amorphous InGaZnO4 of low density (5.53 g/cm³), O atom (bonded to 2 In and 1 Ga; 3.90 Å from the defect) at interstitial H (charge -1; as a hydroxyl; nearest metals Ga at 2.4 Å, In at 2.8 Å, In at 2.8 Å, Ga at 2.9 Å and Zn at 2.9 Å); r2SCAN (remark: such values missed their lab check; a learned potential made the glass; it may ionize in a larger cell; metals trap two of the electrons, and in HSE06 such forms are almost never as stable as charge +1; includes a lasting rearrangement of the glass); quadrupole coupling C_Q of ¹⁷O: 5.24 MHz; field-gradient asymmetry η: 0.28